{"formula": "W2SSe3", "sg": "P-3m1", "xc": "PBE+D3(BJ)", "a [Å]": 3.248, "lattice constant c [Å]": 25.27, "crystallographic density D_x [g/cm3]": 9.162, "mean nearest-neighbour distance [Å]": 2.494}
{"formula": "In2BSbAs2", "sg": "Imm2", "case": "-2.25% biaxial strain in the (001) plane", "xc": "PBEsol", "a [Å]": 3.959, "length of lattice vector b [Å]": 11.83, "lattice constant c [Å]": 6.059, "crystallographic density D_x [g/cm3]": 5.992, "mean nearest-neighbour distance [Å]": 2.289, "shortest B–X distance (X in the first shell) [Å]": 2.062}
{"formula": "ordered Zr₀.₅Ti₀.₅O₂", "sg": "Pc", "xc": "PBEsol", "a [Å]": 4.951, "length of lattice vector b [Å]": 4.956, "lattice constant c [Å]": 5.341, "crystallographic density D_x [g/cm3]": 5.180, "mean nearest-neighbour distance [Å]": 1.912, "∠(a, c) of the conventional cell [°]": 96.43, "experiment": "Zr0.5Ti0.5O2 (orthorhombic, Pbcn): density 5.15 g/cm³ (theoretical density from unit cell)"}
{"formula": "AgB₃P₃", "sg": "Pm", "xc": "PBE", "a [Å]": 5.630, "length of lattice vector b [Å]": 4.295, "lattice constant c [Å]": 5.641, "crystallographic density D_x [g/cm3]": 3.267, "mean nearest-neighbour distance [Å]": 1.848, "∠(a, c) of the conventional cell [°]": 119.7}